Simulation summary

We ran RPBE//r2SCAN+rVV10 on the reaction O-Ge(OMe)3* + Te(SiMe3)2 → O-Ge(OMe)2(Te(SiMe3))* + SiMe3(OMe) (ligand swap with a co-reactant; following O-H* + Ge(OMe)4 → O-Ge(OMe)3* + MeOH; the grafted Ge is bonded to one O of the surface) on α-cristobalite SiO2(101) with 4.9 single silanols per nm² (1.63 nm² cell) (remark: not checked against measurements) and found that its pre-reaction adsorption energy (negative = energetically favorable) is 0.52 eV, its energy of the separated products relative to the separated reactants is -0.58 eV, its ΔE<sub>rxn</sub> (separated reactants → separated products, best site found) is -0.60 eV, its energy of the adsorbed products relative to the separated reactants, prior to desorption is -0.26 eV and its desorption energy of the gas-phase product is -0.32 eV.